We ran DFT (PBEsol) on RbRh3O6 [C2/m, no. 12] and found that its average nearest-neighbor distance at the 6-coordinate Rh site is 2.002 Å.